First-principles data

Calculations on monoclinic GaIn2Sc3N6 (space group C2/m) with optB88-vdW (remark: doubtful: it includes the strain energy of another functional's geometry) yield an energy relative to the composition-weighted average of ScInN2 and ScGaN2 in their R-3m forms of 19.48 meV per atom.